Simulation summary

We ran DFT (r2SCAN) on Mo substituting for Si at the asymmetric 60° grain boundary (-9 3 4)/(-5 -1 20) in C11b MoSi2 (most favorable arrangement found at an antisite density of 6.63 nm⁻²) (remark: not checked against measurements; a lower structure may exist) and found that its average segregation energy per antisite atom relative to a substitutional site in bulk MoSi₂ (negative if bound) is -3.45 eV.